Simulation summary

[PBEsol] a 6-atom Zn cluster on Ir(111), lowest form found, unreacted with the surface (remark: the same calculation in r2SCAN+rVV10 missed its lab check; a larger cell may hold a lower, longer shape): energy to split into supported clusters of 4 and 2 atoms = 0.68 eV
[HISS] dangling bond on a C atom bonded to three C, near the interface of SiO2 on diamond(111), 0.9 Å into the diamond from interface 2 (remark: one site in one model; shallow levels aren't counted): stable charge with the Fermi level at the VBM of diamond = 1 e, stable charge with the Fermi level at the CBM of diamond = -1 e